1. magnesium monoxide (MgO) [Fm-3m, #225], Mg-site Hg (Hg_{Mg}), spin state with total moment 1 μB for defect charge +1 and 0 μB for defect charge 0: DFT-r2SCAN mass-weighted atomic displacement between the relaxed +1 and 0 charge states 1.08 amu^½ Å, maximum displacement of any atom between the q = +1 and q = 0 geometries 0.10 Å
2. silver-containing Σ = 3 (112)[1-10] symmetrical tilt boundary in face-centred cubic Rh, substituted for Rh, areal solute concentration 1.41 atoms/nm²: LAK + Landauer transport (remark: the same calculation in r2SCAN missed its lab check on pure metals' clean boundaries; may not be converged) solute-induced increase in specific grain boundary resistance 0.025 fΩ m², specific resistance 0.372 fΩ m², mean electron reflection probability 46.5 %, Landauer conductance per unit cross-sectional area 1.249 ×10¹⁵ S/m²
3. monoclinic HfO2 [P21/c], N on O's site next to interstitial Cu, charge -1, spin 1/2, on the O site with 4 Hf at a mean 2.20 Å, about C1 symmetry, nucleus: Hf with 7 O at 2.03 to 2.29 Å, 4.3 Å from the atom with the most spin: DFT-HSE06 (remark: hardly checked against measurements for such a metal; this charge is never the stable one; the orbital term is left out, and may be large; the isotropic part lacks core polarization) smallest-magnitude principal value of the ¹⁷⁷Hf hyperfine tensor 37.4 MHz, intermediate-magnitude principal value of the ¹⁷⁷Hf hyperfine tensor 38.1 MHz, ¹⁷⁷Hf A-tensor eigenvalue of largest magnitude 41.4 MHz
4. the reaction Ni(iPr-dad)2* → Ni(CH3CH(CH3)NCHCHNC(CH3)CH3)(iPr-dad)* + H* on Ni/Si-terminated NiSi(111) precovered with 7.8 Ni per nm², 1.54 nm² cell, iPr-dad: 1,4-diisopropyl-1,4-diazabutadiene: optB88-vdW//rev-vdW-DF2 (remark: the same calculation in rev-vdW-DF2 missed its lab check on clean surfaces' barriers; the barrier may be too high, as the path starts above the reactants' lowest state) energy barrier for the surface reaction from the adsorbed initial state 1.13 eV, transition-state energy referenced to the vapor-phase reactant -1.95 eV
5. monoclinic ZrO2 [P21/c], Si on Zr's site next to a vacancy of O, charge +1, spin 1/2, on the O site with 3 Zr at a mean 2.09 Å, about C1 symmetry, nucleus: O with 4 Zr at 2.12 to 2.34 Å, 2.12 Å from the atom with the most spin: DFT-HSE06 (remark: this charge is never the stable one) smallest-magnitude principal value of the ¹⁷O hyperfine tensor -7.11 MHz, intermediate-magnitude principal value of the ¹⁷O hyperfine tensor -7.27 MHz, ¹⁷O A-tensor eigenvalue of largest magnitude -12.3 MHz, core-polarization contribution to the ¹⁷O isotropic hyperfine coupling constant 0.97 MHz
6. reaction IrO(EtCp)* → IrO* + (EtCp)* on Ir(111): harmonic transition-state theory on rev-vdW-DF2 (remark: this method missed its lab check on barriers; an adsorbate's ring lies on the surface, and has nearly left its metal; a much lower path may exist; DFT didn't follow the whole path) log10(kf/s⁻¹) at 200 °C 1.2, log10(kf/s⁻¹) at 300 °C 3.1, log10(kf/s⁻¹) at 400 °C 4.5
7. a-SnO2:H_i, 156-atom cell, configuration 5, Fermi energy at the conduction band edge, ½H2 reference: DD-PBE0 (remark: a learned potential made the glass; the activation energy is too high, to judge by measurements on In-Ga-Zn oxides) E_form,min + E_mig (long-range), charge +1 -0.22 eV
8. intermediate of the gas-phase ligand exchange Zr(N(CH3)2)4 + SiH2Cl2 → Zr(N(CH3)2)3Cl + SiH2ClN(CH3)2, singlet state, after bond formation but before bond cleavage: ωB97X-D3(BJ) Zr–N distance (bond broken in the reaction) 2.25 Å, bond order (Mayer) of the Zr–N bond broken on going from reactants to products 0.46, Si–Cl distance (bond broken in the reaction) 2.17 Å, bond order (Mayer) of the Si–Cl bond broken on going from reactants to products 0.83, r_Zr–Cl (bond formed during the reaction) 2.74 Å, Mayer bond order of the Zr–Cl bond formed in the reaction 0.39
9. potassium in place of an titanium atom in amorphous Ru₅₀Ti₅₀, averaged over the different sites: DFT-r2SCAN (remark: a learned potential made the glass) K Bader charge 0.48 e, Bader volume of K 13.7 Å^3, m_K 0 μ_B, first-neighbour distance of the K atom 2.47 Å
10. amorphous In-Ga mixed oxide with a molar In-to-Ga ratio of 2:1, O atom (neighbours Ga at 1.98 Å (which has 4 O), Ga at 2.16 Å (6 O), In at 2.19 Å (6 O), In at 2.24 Å (5 O); 2.29 Å from the defect) at an O vacancy holding one H (charge +1; as H on metal; the missing O was bonded to 1 In and 2 Ga; nearest metals Ga at 1.8 Å, Ga at 2.0 Å, In at 2.6 Å, In at 3.3 Å and In at 3.3 Å): r²SCAN ΔSCF (remark: not checked against measurements; a learned potential made the glass; without the cell's charged background, about 0.2 eV higher per unit of positive charge) EB(O 1s) − ⟨EB(O 1s, defect-free film)⟩ 0.45 eV
11. polar Pca2₁ ZrO2 containing Lu on 6.25% of cation sites together with compensating O-site vacancies on 1.56% of O sites, uniform switching with polar-spacer interchange, (111) film, ε_biax = -2%, one quasirandom Zr30Lu2O63 cell: DFT-r2SCAN (remark: not checked against measurements) energy barrier for polarization reversal 32.2 meV per formula unit, energy offset of the reversed-polarization state from the starting state, without dopant migration 17.3 meV per formula unit, ½ΔP on switching, c-axis component 51.2 μC/cm2
12. Ni48Al12N40 in amorphous form, MQ model, initial moments aligned, static atoms: LDA + Kubo-Greenwood on PBEsol geometries (remark: the same calculation in PBEsol missed its lab check on glasses; the true value may be far higher, owing to localization; some light atoms bonded to each other; partly a metal with trapped N2 molecules; its elements have begun to separate, so it may depend on the cell's size; not fully relaxed; a learned potential made the glass) residual resistivity of one spin channel alone, spin parallel to the starting moments 630 μΩ-cm, channel-resolved ρ0, spin antiparallel to the initial moments 630 μΩ-cm
13. H adatom on Si-terminated Mo3Si(110) at an H precoverage of 17.7 nm⁻², 1.35 nm² surface supercell: rev-vdW-DF2 (remark: the layer rearranges into a higher form than its reference, and a lower one may exist; an adsorbed state may be short-lived; the search may have missed a lower arrangement of the layer) sum of net atomic Bader charges over the adsorbate -0.60 e, Δφ on adsorption 0.02 eV, highest harmonic vibrational frequency of the adsorbate 2091 1/cm
14. zinc-blende GaP [F-43m], Au on Ga's site, charge +1, spin 3/2, about Td symmetry, nucleus: Au with 4 P at 2.42 Å, part of the defect and with the most spin: DD-PBE0 on HSE06 geometries (remark: transition-metal guests' couplings missed their lab check; the ground state is unsure; the orbital term is left out, and may be large) A_iso(¹⁹⁷Au) -42.3 MHz, axial hyperfine constant b of the ¹⁹⁷Au nucleus (where A∥ = a + 2b) 0.00 MHz
15. originally adsorbate-free bixbyite Y2O3(111) following oxygen-to-bromine exchange (1.5 O removed per nm², 2 Br added per O removed), reaction O(surface) + 2 HBr(g) → 2 Br(surface) + H2O(g), surface unit cell of 1.94 nm²: r²SCAN+rVV10 (remark: not checked against measurements) average reaction energy from zero to this coverage -3.87 eV, coverage-averaged reaction energy, 0.5 nm⁻² → this coverage -3.78 eV
16. gas-phase protolysis Ir(acac)(CO)2 + HBr → IrBr(CO)2 + Hacac, Hacac: acetylacetone (enol), acac: acetylacetonate: PBE0-D3(BJ)//ωB97X-D3(BJ) (remark: the same calculation in ωB97M-V missed its lab check on transition metals' reaction enthalpies) ΔH_rxn at 298 K 60.8 kJ/mol